Task: estimate the r2SCAN result for an extra Mo atom in amorphous CaMgSi2O6 (charge +2, mean over cells' lowest sites) (remark: a learned potential made the glass).
Answer: Mo Bader charge 1.58 e and N↑ − N↓ 3 Bohr magnetons

Q: What does r2SCAN give for vacancy-assisted Mo migration in orthorhombic RhSi in Pnma (Rh-site species + V_Rh pair, cell setting with b < a < c)?
A: The molybdenum Bader net charge in the minimum-energy state is 0.37 e, the magnetic moment of Mo in the lowest-energy state is 0.67 Bohr magnetons, the relaxation volume Ω_rel of the lowest-energy state is -0.3 Å^3, the minimum Mo-Si distance in the ground state is 2.43 Å and the minimum Mo-Rh distance in the ground state is 2.82 Å.

Q: What does r2SCAN on r2SCAN+rVV10 geometries give for a Mo atom (bonded to 4 N, and to Ru of the surface) of intact adsorbed Mo(NtBu)2(NMe2)2 on bare Ru(0001) surface (at a coverage of 0.63/nm²) (remark: partly dissociated, with a bond stretched by over 18%)?
A: The Bader effective charge of molybdenum in the ground state is 1.69 e, the net Bader charge of the core-ionized molybdenum atom, core-hole charge included is 1.26 e and the core-hole-induced increase in the adsorbate's Bader electron count (overestimates CT) is 1.13.